Computed values

## MgO₆Sr₂U (Fm3̄m)
PET-OMat-S (machine-learned potential) results
softest optical mode frequency at q = 0 (negative if unstable): -163.8 cm^-1

## LaSF (P4/nmm)
GGA-PBEsol results
softest optical mode frequency at q = 0 (negative if unstable): 89.89 cm^-1

## C₅Si₄Ta (P3m1)
GGA-PBEsol results
softest optical mode frequency at q = 0 (negative if unstable): 27.27 cm^-1

## Fe₃MnP₄ (Pmm2)
GGA-PBEsol results
softest optical mode frequency at q = 0 (negative if unstable): -169.3 cm^-1